DFT results

According to RPBE on r2SCAN geometries, one impact of a neutral 25 eV Ar atom on initially bare TiN(100), after adding 8.4 Cl per nm² (0° incidence, targeted 0.1 Å from the highest atom, which is Cl, passing 0.10 Å from Cl 2.2 Å over the top and 0.10 Å from Ti level with the top, 0 K slab, when the force on the projectile peaks) (remark: not checked against measurements; one trajectory, not a mean) has a potential energy referenced to the undisturbed surface and a distant projectile of 13.85 eV.
According to r2SCAN+rVV10 on r2SCAN geometries, one impact of a neutral 50 eV Ar atom on β-Si$_3$N$_4$(0001) with F and NH coverages of 6.0 and 6.0 nm⁻² (along the normal, straight-in line passing 0.15 Å from H (z = +0.7 Å) and 0.52 Å from N (z = −0.2 Å), z from the top, slab at 0 K, when the projectile feels its largest force) (remark: not checked against measurements; one trajectory, not a mean) has a potential energy referenced to the undisturbed surface and a distant projectile of 11.64 eV.
At the r2SCAN meta-GGA level, one impact of a neutral 25 eV Ar atom on Si(111) with a monolayer of H in on-top sites (one per top-layer Si) (0° incidence (along the normal), aimed 0.1 Å from the top Si atom, passing an H 1.5 Å above the top at 0.10 Å and an Si at the top at 0.10 Å, slab temperature 0 K, at the time the force on the projectile peaks) (remark: not checked against measurements; one trajectory, not a mean) shows a potential energy referenced to the undisturbed surface and a distant projectile of 7.47 eV.
According to RPBE on r2SCAN geometries, one impact of a neutral 50 eV Ar atom on Si0.5Ge0.5(100)-(2×1), with one Cl on each dimer atom (incident along the normal, on a line that passes 1.58 Å from Cl 1.9 Å above the top and 1.82 Å from Si 2.5 Å below the top, slab at 0 K, at the moment of the greatest force on the projectile) (remark: not checked against measurements; one trajectory, not a mean) has a potential energy referenced to the undisturbed surface and a distant projectile of 28.53 eV.
At the PBEsol on r2SCAN geometries level, one impact of a neutral 50 eV Ar atom on fluorinated m-HfO$_2$($\bar{1}$11) (18.3 F nm⁻²) after 4.6 nm⁻² O → 2 F exchanges (along the surface normal, aiming point 0.1 Å from the uppermost Hf atom, trajectory missing F 1.2 Å above the top by 1.35 Å and F 1.0 Å above the top by 1.67 Å, 0 K slab, at the instant of maximum force on the projectile) (remark: not checked against measurements; one trajectory, not a mean) shows a potential energy referenced to the undisturbed surface and a distant projectile of 32.93 eV.
According to PBEsol on r2SCAN geometries, one impact of a neutral 25 eV Ar atom on α-cristobalite SiO$_2$(101) with 4.9 single silanols per nm², after adding 2.5 HF per nm² (perpendicular incidence, target point 0.1 Å from the highest Si, line 0.65 Å from F lying 0.4 Å above the top and 0.10 Å from Si lying 1.1 Å below the top, substrate at 0 K, snapshot at the projectile's force maximum) (remark: not checked against measurements; one trajectory, not a mean) has a potential energy referenced to the undisturbed surface and a distant projectile of 7.82 eV.
According to RPBE on r2SCAN geometries, one impact of a neutral 5 eV H atom on bare amorphous InGaZnO4 (incident along the normal, aimed at a point 0.1 Å from the highest In atom, on a line that passes 1.69 Å from O at the top and 0.10 Å from In 1.2 Å below the top, slab at 0 K, at the moment of the greatest force on the projectile) (remark: not checked against measurements; one trajectory, not a mean; a learned potential made the glass) has a potential energy referenced to the undisturbed surface and a distant projectile of 5.11 eV.
At the PBEsol on r2SCAN geometries level, one impact of a neutral 15 eV Ar atom on initially bare W(110), after adding 14.2 F per nm² (incident along the normal, on a line that passes 1.68 Å from F 1.6 Å above the top and 1.37 Å from F 1.3 Å above the top, slab at 0 K, at the moment of the greatest force on the projectile) (remark: not checked against measurements; one trajectory, not a mean) shows a potential energy referenced to the undisturbed surface and a distant projectile of 8.20 eV.
According to HSE06 on r2SCAN geometries, one impact of a neutral 25 eV Ne atom on ML MoS$_2$ (incident along the normal, aimed at a point 0.1 Å from the highest Mo atom, on a line that passes 1.77 Å from S at the top and 1.80 Å from S at the top, slab at 0 K, at the moment of the greatest force on the projectile) (remark: not checked against measurements; one trajectory, not a mean) has a potential energy referenced to the undisturbed surface and a distant projectile of 18.86 eV.
According to PBEsol on r2SCAN geometries, one impact of a neutral 15 eV Ar atom on monolayer of WS2 (incident along the normal, aimed at a point 0.1 Å from the highest atom, which is S, on a line that passes 0.10 Å from S at the top and 1.73 Å from W 1.6 Å below the top, slab at 0 K, at the moment of the greatest force on the projectile) (remark: not checked against measurements; one trajectory, not a mean) has a potential energy referenced to the undisturbed surface and a distant projectile of 7.20 eV.
At the r2SCAN+rVV10 on r2SCAN geometries level, one impact of a neutral 35 eV Ar atom on rearranged amorphous Al$_2$O$_3$ with F (0° incidence, targeted 0.1 Å from the highest atom, which is F, passing 0.07 Å from F 1.3 Å over the top and 0.98 Å from Al level with the top, 0 K slab, when the force on the projectile peaks) (remark: not checked against measurements; one trajectory, not a mean; a learned potential made the glass) shows a potential energy referenced to the undisturbed surface and a distant projectile of 13.79 eV.
According to RPBE on r2SCAN geometries, one impact of a neutral 5 eV H atom on free monolayer of h-BN (incident along the normal, on a line that passes 0.71 Å from B at the top and 0.73 Å from N at the top, slab at 0 K, at the moment of the greatest force on the projectile) (remark: not checked against measurements; one trajectory, not a mean) has a potential energy referenced to the undisturbed surface and a distant projectile of 4.62 eV.
At the r2SCAN+rVV10 on r2SCAN geometries level, one impact of a neutral 4 eV Xe atom on clean (111) surface of platinum (θ$_i$ = 45° from the normal, impact parameters b$_1$ = 0.89 Å and b$_2$ = 1.11 Å (both top-layer Pt), T$_s$ = 0 K, at F$_{max}$ on the projectile) (remark: not checked against measurements; one trajectory, not a mean) shows a potential energy referenced to the undisturbed surface and a distant projectile of 1.62 eV.
According to RPBE on r2SCAN geometries, one impact of a neutral 25 eV Ne atom on bare Mo(110) (incident along the normal, aimed at a point 0.1 Å from the highest Mo atom, on a line that passes 0.10 Å from Mo at the top and 1.47 Å from Mo 2.1 Å below the top, slab at 0 K, at the moment of the greatest force on the projectile) (remark: not checked against measurements; one trajectory, not a mean) has a potential energy referenced to the undisturbed surface and a distant projectile of 21.46 eV.
At the PBEsol on r2SCAN geometries level, one impact of a neutral 25 eV F atom on monolayer graphene in vacuum (incident along the normal, aimed at a point 0.1 Å from the highest C atom, on a line that passes 0.10 Å from C at the top and 1.36 Å from C at the top, slab at 0 K, at the moment of the greatest force on the projectile) (remark: not checked against measurements; one trajectory, not a mean) shows a potential energy referenced to the undisturbed surface and a distant projectile of 13.41 eV.
At the RPBE on r2SCAN geometries level, one impact of a neutral 5 eV H atom on ML WSe$_2$ (0 K slab, normal-incidence trajectory whose line lies 0.51 Å from Se at the top and 1.48 Å from W 1.7 Å under the top, taken at the projectile's force maximum) (remark: not checked against measurements; one trajectory, not a mean) shows a potential energy referenced to the undisturbed surface and a distant projectile of 3.90 eV.